First-principles data

formula; symmetry; case; theory; result
KNi2In9; P6/mmm; +2% biaxial strain in the (11-20) plane; PET-OMat-S (machine-learned potential); "E(ε) − E(0) 3.459 meV atom⁻¹; mean in-plane normal stress in the tension-positive convention 1.073 GPa"
Hf2Sb; P4/nmm; -; rSCAN; mean density of states in a window of roughly ±0.4 eV centred on EF 0.619 states/eV per atom